Calculated properties

With r2SCAN meta-GGA, we obtain for migration of the Ge_Si–V_Si pair in C54 titanium disilicide (path: the lowest for long-range travel along one line) (remark: not checked against measurements) a migration barrier of 0.79 eV.
With r2SCAN meta-GGA, we obtain for migration of the Ag_Ru–V_Ru pair in hcp elemental ruthenium (path: the lowest for long-range travel) a migration barrier of 2.41 eV.